{"formula": "cubic GaNiP", "sg": "F-43m", "case": "lattice parameters set to NiAlP values", "xc": "PBEsol+DMFT", "largest local d moment surviving at long times in the paramagnet [μB]": 0.023, "max. instantaneous d moment [μB]": 0.971, "mass enhancement m*/m": 1.097}